Simulation summary

With DFT-r2SCAN, we obtain for Sc$_9$Te$_2$ (space group Cmc2$_1$) a net spin moment (with spin-orbit coupling) of 0.09 μB per formula unit.
Calculations on KCdCrF6 (space group P-31c) with r2SCAN+U yield an electron density of states mass of 1.2 m_e, an effective density of conduction states at 300 K of 3.4e+19 per cm³, a distance to the next conduction band of its spin of 0.15 eV, a distance to the conduction bottom of the other spin of 0.01 eV, a hole density of states mass of 30 m_e and an effective density of valence states at 300 K of 4.2e+21 per cm³.